Simulation summary

formula & space group & functional & result & lab value \\
\hline
Pt$_{2}$CoAl & #139 & r2SCAN+SOC & magnetocrystalline anisotropy coefficient -2.82 MJ/m³; MCA energy -0.97 meV per magnetic atom & - \\
Y$_{2}$Co$_{12}$P$_{7}$ & #174 & r2SCAN+SOC & magnetocrystalline anisotropy coefficient -0.055 MJ/m³; MCA energy -0.0094 meV per magnetic atom & - \\
Ta$_{2}$Co$_{3}$Ru & #194 & r2SCAN+SOC & magnetocrystalline anisotropy coefficient 1.02 MJ/m³; MCA energy 0.17 meV per magnetic atom & - \\
MnPS & #31 & r2SCAN+SOC & magnetocrystalline anisotropy coefficient 0.28 MJ/m³; MCA energy 0.091 meV per magnetic atom & - \\
Co$_{5}$Ni$_{2}$Rh & #59 & r2SCAN+SOC & magnetocrystalline anisotropy coefficient 0.26 MJ/m³; MCA energy 0.021 meV per magnetic atom; anisotropy field 0.43 T; hardness parameter κ 0.38; BH_max limit 374 kJ/m³ & - \\
Sc$_{3}$MnAl$_{3}$Ge$_{2}$ & #189 & r2SCAN+SOC & magnetocrystalline anisotropy coefficient -0.031 MJ/m³; MCA energy -0.031 meV per magnetic atom & - \\
Hf2Co3Ir & R-3m & r2SCAN+SOC & magnetocrystalline anisotropy coefficient -4.18 MJ/m³; MCA energy -0.76 meV per magnetic atom & - \\
Y$_{2}$MgMnO$_{6}$ & #12 & r2SCAN+SOC & magnetocrystalline anisotropy coefficient 0.019 MJ/m³; MCA energy 0.013 meV per magnetic atom & - \\
V$_{12}$MnGe$_{3}$ & #47 & r2SCAN+SOC & magnetocrystalline anisotropy coefficient 0.013 MJ/m³; MCA energy 0.017 meV per magnetic atom & - \\
CrAl & #129 & r2SCAN+SOC & magnetocrystalline anisotropy coefficient 0.28 MJ/m³; MCA energy 0.047 meV per magnetic atom & - \\
CrMn$_{5}$ & #65 & r2SCAN+SOC & magnetocrystalline anisotropy coefficient 0.094 MJ/m³; MCA energy 0.0087 meV per magnetic atom & - \\
CaMnGe$_{3}$ & #194 & r2SCAN+SOC & magnetocrystalline anisotropy coefficient 0.052 MJ/m³; MCA energy 0.030 meV per magnetic atom; anisotropy field 0.41 T; hardness parameter κ 0.81; BH_max limit 20 kJ/m³ & - \\
Gd2Co7-type Y$_{2}$Ni$_{7}$ & - & r2SCAN+SOC & magnetocrystalline anisotropy coefficient -0.024 MJ/m³; MCA energy -0.0029 meV per magnetic atom & - \\
V$_{5}$Ge$_{2}$Si & #140 & r2SCAN+SOC & magnetocrystalline anisotropy coefficient 0.28 MJ/m³; MCA energy 0.048 meV per magnetic atom & - \\
MgZn2-type ThMn$_{2}$ & - & r2SCAN+SOC & magnetocrystalline anisotropy coefficient 2.70 MJ/m³; MCA energy 0.52 meV per magnetic atom & - \\
Hf$_{2}$Fe$_{5}$GaB$_{2}$ & #55 & r2SCAN+SOC & magnetocrystalline anisotropy coefficient 0.93 MJ/m³; MCA energy 0.14 meV per magnetic atom & - \\
CrMnB & #15 & r2SCAN+SOC & magnetocrystalline anisotropy coefficient 0.32 MJ/m³; MCA energy 0.028 meV per magnetic atom & - \\
Mg$_{3}$Co$_{2}$Ga & #227 & r2SCAN+SOC & magnetocrystalline anisotropy coefficient -0.21 MJ/m³; MCA energy -0.061 meV per magnetic atom & - \\
CrPd$_{14}$Bi & #123 & r2SCAN+SOC & magnetocrystalline anisotropy coefficient 0.36 MJ/m³; MCA energy 0.56 meV per magnetic atom & - \\
MnCo$_{5}$ & #65 & r2SCAN+SOC & magnetocrystalline anisotropy coefficient 0.12 MJ/m³; MCA energy 0.0086 meV per magnetic atom; anisotropy field 0.14 T; hardness parameter κ 0.18; BH_max limit 227 kJ/m³ & - \\
Mo$_{2}$CoRu & #139 & r2SCAN+SOC & magnetocrystalline anisotropy coefficient 0.11 MJ/m³; MCA energy 0.039 meV per magnetic atom & - \\
Nb4FeSi3 & I4/mcm & r2SCAN+SOC & magnetocrystalline anisotropy coefficient -0.32 MJ/m³; MCA energy -0.24 meV per magnetic atom & - \\
Fe$_{8}$Co & #139 & r2SCAN+SOC & magnetocrystalline anisotropy coefficient 0.052 MJ/m³; MCA energy 0.0038 meV per magnetic atom & - \\
CrFe$_{2}$Pt & #119 & r2SCAN+SOC & magnetocrystalline anisotropy coefficient -1.19 MJ/m³; MCA energy -0.13 meV per magnetic atom & - \\
MnAl & I41/amd & r2SCAN+SOC & magnetocrystalline anisotropy coefficient -0.22 MJ/m³; MCA energy -0.038 meV per magnetic atom & MnAl (tetragonal, P4/mmm): magnetic anisotropy constant 1.7 MJ/m³ \\
FePd2Ag & R3m & r2SCAN+SOC & magnetocrystalline anisotropy coefficient 0.17 MJ/m³; MCA energy 0.064 meV per magnetic atom & - \\
Zr$_{6}$FeSb$_{2}$ & #189 & r2SCAN+SOC & magnetocrystalline anisotropy coefficient 0.061 MJ/m³; MCA energy 0.073 meV per magnetic atom & - \\
Co$_{3}$RuGa$_{4}$ & #47 & r2SCAN+SOC & magnetocrystalline anisotropy coefficient 0.32 MJ/m³; MCA energy 0.065 meV per magnetic atom & - \\
MnPd15Au4 & P4/mmm & r2SCAN+SOC & magnetocrystalline anisotropy coefficient 0.19 MJ/m³; MCA energy 0.36 meV per magnetic atom & - \\
CrMn2FeN & P4/mmm & r2SCAN+SOC & magnetocrystalline anisotropy coefficient -1.39 MJ/m³; MCA energy -0.13 meV per magnetic atom & - \\
V3NiP4 & Pm & r2SCAN+SOC & magnetocrystalline anisotropy coefficient 0.0006 MJ/m³; MCA energy 0.0001 meV per magnetic atom & - \\
La$_{4}$CoAg$_{3}$ & #123 & r2SCAN+SOC & magnetocrystalline anisotropy coefficient 0.054 MJ/m³; MCA energy 0.071 meV per magnetic atom & - \\